Calculations on Ag8SO3 (space group F-43m, no. 216) with r2SCAN0+D4 (remark: doubtful: it includes the strain energy of another functional's geometry) yield an energy relative to the composition-weighted average of Ag2O and Ag2S in their Pn-3m forms of 27.88 meV per atom.